Computed values

compound & symmetry & case & functional & remark & result \\
\hline
NbMoWReSe8 & Pmm2 & - & LDA & - & density of states N(E) averaged over approximately E$_{F}$ ± 0.4 eV 0.419 states/eV per atom \\
AlC4O2F2 & P-1 & on the lattice of TlC4O2F2 & r²SCAN & - & density of states N(E) averaged over approximately E$_{F}$ ± 0.4 eV 0.175 states/eV per atom \\
titanium niobium aluminum carbide TiNb$_{2}$AlC$_{2}$ & P6$_{3}$/mmc & +3.38% shear strain between [1-100] and [0001] & r²SCAN & - & density of states N(E) averaged over approximately E$_{F}$ ± 0.4 eV 0.288 states/eV per atom; energy difference ΔE with respect to the unstrained lattice 7.205 meV per atom; shearing stress 5.211 GPa \\
HfZrPt$_{12}$In$_{2}$ intermetallic & I4/mmm & - & LDA & - & density of states N(E) averaged over approximately E$_{F}$ ± 0.4 eV 0.491 states/eV per atom \\
Hf3NbZn8 & P3m1 & - & optPBE-vdW & - & density of states N(E) averaged over approximately E$_{F}$ ± 0.4 eV 0.870 states/eV per atom \\
cobalt platinum nickel silicide CoPt$_{2}$Ni$_{3}$Si$_{6}$ & P4mm & +0.5% uniaxial strain along [110] & r²SCAN & - & density of states N(E) averaged over approximately E$_{F}$ ± 0.4 eV 0.252 states/eV per atom; energy difference ΔE with respect to the unstrained lattice 0.262 meV per atom; tension-positive uniaxial stress 1.388 GPa \\
hafnium titanium selenide HfTiSe$_{4}$ & P$\bar{1}$ & - & BEEF-vdW & - & density of states N(E) averaged over approximately E$_{F}$ ± 0.4 eV 0.270 states/eV per atom \\
FeCo9Pd2 & P3m1 & - & GGA-PBEsol & - & density of states N(E) averaged over approximately E$_{F}$ ± 0.4 eV 0.994 states/eV per atom; spin polarisation near the Fermi level -51.06 %; VRH shear modulus G 82.94 GPa; Young's modulus (Voigt–Reuss–Hill average) 221.9 GPa; elastic stiffness coefficient c$_{11}$ 373.0 GPa; elastic stiffness coefficient c$_{12}$ 186.4 GPa \\
Pt$_{2}$GeSn & Amm2 & - & r2SCAN+SOC & - & density of states N(E) averaged over approximately E$_{F}$ ± 0.4 eV 0.396 states/eV per atom \\
YLu2Sc3Pd6 & Immm & +1% uniaxial strain along [001] & HISS & - & density of states N(E) averaged over approximately E$_{F}$ ± 0.4 eV 0.476 states/eV per atom \\
Ir$_{2}$Rh$_{4}$Al$_{3}$Ga$_{3}$ intermetallic & Pmmm & +1.6% uniaxial strain along [100] & r2SCAN+SOC & doubtful: the average over energy may be far from the value at the Fermi level itself, and can even change the other way & density of states N(E) averaged over approximately E$_{F}$ ± 0.4 eV 0.325 states/eV per atom \\
InSb (indium antimonide) & Cmcm & - & r2SCAN-L & - & density of states N(E) averaged over approximately E$_{F}$ ± 0.4 eV 0.403 states/eV per atom \\
Pu3Al & P4mm & - & GGA-PBEsol & - & density of states N(E) averaged over approximately E$_{F}$ ± 0.4 eV 2.464 states/eV per atom; maximum local spin moment 3.556 μB \\
TaFe intermetallic & Pm$\bar{3}$m & spins parallel & r²SCAN & - & density of states N(E) averaged over approximately E$_{F}$ ± 0.4 eV 0.700 states/eV per atom; spin polarisation near the Fermi level 52.19 %; maximum local spin moment 1.564 μB \\
Y6As2SbBi3 & C2/m & - & SCAN & - & density of states N(E) averaged over approximately E$_{F}$ ± 0.4 eV 0.143 states/eV per atom \\
TaCoGe & P4222 & - & r²SCAN & - & density of states N(E) averaged over approximately E$_{F}$ ± 0.4 eV 0.488 states/eV per atom; energy per atom referenced to the F$\bar{4}$3m atomic arrangement 464.0 meV per atom \\